Calculated properties

compound; symmetry; system; experiment; functional; remark; result
FeB-type TiSi; Pnma; -; -; PBEsol; -; density of states within about 0.4 eV of the Fermi level 0.400 states/eV per atom
TaWTe4; P-6m2; -; -; optB88-vdW; -; bulk modulus 37 GPa
WSSe; P-3m1; 2D form, 4 monolayers; -; HSE06@PBE; -; ionization potential 4.6 eV
Li2RhGa; I-4m2; neutral vacant lithium site (Va_{Li}) (next to 4 Ga, 4 Li and 6 Rh), 32-atom supercell at -3% (001) epitaxial strain; -; PBEsol; -; "mean outward shift of the defect site's first shell of neighbours -0.050 Å; largest shift of a host atom 0.172 Å"
ordered Hf0.5Zr0.25Ti0.25O2; I-4; neutral vacant titanium site (Va_{Ti}), 48-atom supercell, referenced to the pure elements; -; PBEsol; -; formation energy 15.4 eV
alpha-Sn; -; -; "C11 = 69 GPa (cubic, single crystal), C12 = 29 GPa (diamond), C44 = 36.2 GPa (gray tin, 300 K); Sn (I41/amd): Young's modulus = 55 GPa (polycrystal, rolled); Sn (tetragonal, I41/amd): shear modulus = 18.4 GPa"; LDA; -; "density of states within about 0.4 eV of the Fermi level 0.073 states/eV per atom; shear modulus (Hill average) 24.19 GPa; Young's modulus (Hill average) 61.69 GPa; elastic constant C11 68.84 GPa; elastic constant C12 34.25 GPa; elastic constant C44 30.28 GPa"
BiTeCl; P6_3mc; 2D form, 3 monolayers; -; PBE+D3(BJ); doubtful; electron affinity 3.9 eV
SnC; P6_3mc; neutral vacant tin site (Va_{Sn}) (site 2 of 2), 32-atom supercell at +0.8% (0001) epitaxial strain; -; r2SCAN+D3(BJ); -; "net spin moment of the cell 2 μB; largest spin moment on one atom 0.528 μB"
BaTiO3; Pm; neutral vacant barium site (Va_{Ba}), 30-atom supercell, referenced to the pure elements; -; PBE; -; formation energy 8.4 eV
hexagonal close-packed Ag; -; (0001) surface, thickness t = 9.4 Å; Ag (Fm-3m): mean surface energy = 1.14 J/m² (crystal-vapor); RPBE; doubtful: it includes the strain energy of another functional's geometry; surface energy 0.6 J/m2
CuAl2-type CrSb2; -; substitutional tin impurity at the antimony site (Sn_{Sb}), 1 out of 16; -; PBE; -; "density of states within about 0.4 eV of the Fermi level 0.694 states/eV per atom; spin polarisation near the Fermi level 21.33 %; net spin moment of the cell 15.93 μB; largest spin moment on one atom 2.218 μB"
ordered Mg0.6Zn0.4O; I4/mmm; (110) surface, thickness t = 8.5 Å; -; MACE-MPA-0+D3(BJ) (machine-learned potential); -; surface energy 1.1 J/m2
Al2AsSb; P3m1; -; -; PBE; -; "lattice constant a 4.221 Å; lattice constant c 6.949 Å"
CrOCl; -; neutral O vacancy in a sheet, 24-atom cell; -; LDA; -; "computed widest gap near the Fermi level 0.362 eV; computed gap between filled and empty levels 0.362 eV"
ordered AlP0.25Sb0.25As0.5; Pm; -; -; GFN1-xTB (tight binding); -; volume 22 Å³/atom
HfGe3O8; Cmmm; substitutional nitrogen impurity at the oxygen site (N_{O}) (site 1 of 3), dopant: N, 12.5%; -; TASK; -; "computed widest gap near the Fermi level 2.521 eV; computed gap between filled and empty levels 2.521 eV"